Simulation summary

## Y4CoRh5Sn4 (Pm)
DFT (PBEsol) results
mean radius of the first coordination shell around the yttrium site: 3.036 Å